The (101) surface of Ti5GaSb2 (I4/mcm) (11.5 Å film) was studied in DFT-PBEsol, where its surface energy σ equals 1.8 J m-2.